DFT results

r²SCAN gives Ca2Mg3In2 (C2/m) an ε_2^inter(3 eV) of 7.7 and an ε_2^inter(5 eV) of 3.3.

r²SCAN gives Zr₅RuSb₂ (I4/mcm, tetragonal) a number of 5p electrons per antimony atom in filled states of 3.7 and a band center ε_5p − E_F of occupied Sb states of -3.67 eV.

r²SCAN predicts that Y4Pd12Ga (Im-3m) has a ħω_p (intraband, unscreened) of 3.25 eV, a ħω of the lowest plasmon of 10.11 eV, a solar absorptivity of the opaque material of 45 %, a fraction of daylight transmitted by a 10-nm-thick film of 17 % and an average imaginary part of the interband relative permittivity (800–2500 nm) of 26.

r²SCAN predicts that Ba₃AlSn₂ (Pnma, orthorhombic) has a volume of 40 Å³/atom.